Simulation summary

At the r2SCAN on r2SCAN+rVV10 geometries level, a surface O atom (bonded to 3 La, and to Ti of the adsorbate; 1.0 Å below the adsorbate-free surface's top heavy atom) beside the adsorbed product of the step O-H* + TiCl4 → O-TiCl3* + HCl on hydroxyl-covered hexagonal La$_{2}$O$_{3}$(0001) bearing 10.0 OH groups per square nanometer (adsorbed at an areal density of 0.83/nm²) (remark: one of several forms of this termination; the surface is metastable, as it has a lower form; the product may have lower forms) shows a Bader effective charge of oxygen in the ground state of -1.17 e.
At the r²SCAN level, a pair made of a La dopant on an Al site and interstitial O in sapphire (Al$_{2}$O$_{3}$) (defect charge of -2) shows a Bader charge of one O atom 1.2 Å from the defect center of -1.59 e, an average net Bader charge of 2 oxygen atoms at a distance of 1.6 Å from the defect centre of -1.65 e, an average net Bader charge of 2 aluminum atoms at a distance of 1.6 Å from the defect centre of 2.50 e, a Bader charge of one Al atom 1.9 Å from the defect center of 2.51 e, a Bader charge of one Al atom 2.4 Å from the defect center of 2.51 e and a Bader charge of one O atom 2.7 Å from the defect center of -1.67 e.